{"compound": "ordered Ge₀.₅Si₀.₅O₂", "space_group": "Cc", "system": "-1.6% biaxial strain in the (001) plane", "method": "MACE-MPA-0 (machine-learned potential)", "volume [Å³/atom]": 16}
{"compound": "ordered Sn₀.₅Ge₀.₅O₂", "space_group": "Cmmm", "system": "+3% uniaxial strain along [001]", "method": "PET-MAD-S 1.6 (machine-learned potential)", "volume [Å³/atom]": 11}
{"compound": "Fe₄CoNi", "space_group": "Pm", "method": "PET-OMat-S (machine-learned potential)", "volume [Å³/atom]": 11}
{"compound": "Mg₂CdIn₂SiO₈", "space_group": "Cm", "system": "+0.8% biaxial strain in the (001) plane", "method": "PET-OMAD-S (machine-learned potential)", "volume [Å³/atom]": 12}
{"compound": "CuPt-ordered InGaSb2", "space_group": "R3m", "system": "-1% biaxial strain in the (11-20) plane", "method": "PET-OMat-S (machine-learned potential)", "volume [Å³/atom]": 33}
{"compound": "ordered Cd₀.₅Hg₀.₅Te", "space_group": "P3m1", "system": "-3% uniaxial strain along [11-20]", "method": "PBEsol+D3", "volume [Å³/atom]": 32}
{"compound": "Ba₂ZrPbO₆", "space_group": "P4/mmm", "method": "PBEsol", "volume [Å³/atom]": 15}
{"compound": "Si₂CGe", "space_group": "Cm", "method": "PBEsol", "volume [Å³/atom]": 15}